TaTiSi4 (Cm) by r2SCAN → ⟨d_NN⟩ (Ti site, 11-fold coordination) 2.721 Å